DFT results

Within r²SCAN, YNi3Al2 (P6/mmm) is found to have a reflectivity for light of wavelength 450 nm of 46 %, a reflectivity for light of wavelength 550 nm of 61 %, a reflectivity for light of wavelength 633 nm of 67 % and a reflectivity for light of wavelength 650 nm of 67 %.
Tl4WO5 (I4/m) was studied in r²SCAN, where its mean atomic volume equals 18.1 Å^3/atom.